First-principles data

[MS1] Ta4CS5 [C2/m], (100) surface, 21.9 Å film: N(E) within ~0.2 eV of EF = 0.220 states/eV per atom
[HSE06] InGaPAs [Pmm2, no. 25], (010) facet, 14.2-Å-thick slab: calculated band gap Eg = 1.16 eV
[HISS] Nb2Sn3S10 [C2/m], sheet, 1 layer: electron affinity (EA) = 5.57 eV
[PET-OMat-S (machine-learned potential)] Hf5RuZn4 [P4/mmm, no. 123]: elastic stiffness constant C44 = 68.69 GPa, Poisson's ratio νH in the Hill approximation = 0.334
[r2SCAN] Zr3TaN2 [Cmcm], (010) surface, 11.0 Å film: surface formation energy = 2.29 J m-2
[r²SCAN+SOC] Ag3Cu7 [P4mm, no. 99]: N(E) within ~0.2 eV of EF = 0.290 states/eV per atom
[r2SCAN] Sc2FeCo3 [R-3m], Ni substituting for Fe, 1 in 4: a-axis lattice constant = 4.940 Å, c = 11.79 Å, mean dopant–neighbour distance over the 6 closest atoms = 2.441 Å, volumetric strain based on volume per atom = -0.363 %
[PBEsol] Mg4LaGa3 [P4/mmm, no. 123], neutral Ga vacancy (8-fold site), periodic cell with 32 atoms: N(E) within ~0.4 eV of EF = 0.383 states/eV per atom